First-principles data

| Crystal | System | Functional | Average Bader charge of 3 C atoms 4.1 Å from the defect center [e] | Bader charge of one C atom 4.3 Å from the defect center [e] |
|---|---|---|---|---|
| 4H-SiC | complex of a substitutional arsenic impurity at the silicon site and a substitutional chlorine impurity at the carbon site, 4H, +2 charge state, an Si site coordinated by 4 C (1.89–1.90 Å) and an C site coordinated by 4 Si (1.89 Å) | DFT (r2SCAN) | -2.71 | -2.74 |